[vdW-DF-cx] trigonal W₃Co₂Ni (P3̄m1, #164) (remark: doubtful: it includes the strain energy of another functional's geometry): formation energy = 0.05 eV/atom
[HSE06@PBE] monoclinic Rb₄Si₂GeCS₂ (Cm, #8): calculated smallest direct gap = 1.676 eV
[DFT-LDA] trigonal Hg₆S₅Se (P3m1, #156): volume = 25.3 Å³/atom
[DFT (PBEsol)] tetragonal IrMn (P4/mmm, #123), +3% uniaxial strain parallel to [110] (remark: doubtful): magnetic moment = 0.52 μB/atom